DFT results

| compound | system | theory | TS distance between the two Si atoms that become bonded [angstrom] | d(Cl–Si) at the TS (bond formed) [angstrom] | TS bond length of the Si–Cl bond that is cleaved [angstrom] | lower bound on the magnitude of the imaginary frequency at the transition state [1/cm] |
|---|---|---|---|---|---|---|
| otherwise H-covered Si(110) | reaction SiH2Cl2(g) → SiH2Cl* + Cl* (dissociative adsorption) at two bonded surface atoms (bare Si and bare Si), 1.25 nm² cell | r2SCAN+rVV10 | 2.96 | 2.37 | 2.20 | 56 |